Calculated properties

Crystal	Symmetry	Case	Functional	DOS near E_F (about ±0.2 eV) [states/eV per atom]
Sn2Cu3Ni3	No. 6	ε_biax = -3% in the (001) plane	PBEsol	0.494